Simulation summary

1. a free-standing (100) film of 4 cation layers cut from polar orthorhombic (Pca21) Hf0.5Zr0.5O2, polar axis c, Hf and Zr in alternate planes, with 2 × (O replaced by 2 F) on each face per 26 Å² cell: r2SCAN+rVV10 (remark: not checked against measurements) ⟨q_Bader⟩ of cations in cation layer 1 (numbered from the surface that P points to) 2.76 e, ⟨q_Bader⟩ of cations in cation layer 2 (numbered from the surface that P points to) 2.67 e, ⟨q_Bader⟩ of cations in cation layer 3 (numbered from the surface that P points to) 2.67 e, ⟨q_Bader⟩ of cations in cation layer 4 (numbered from the surface that P points to) 2.76 e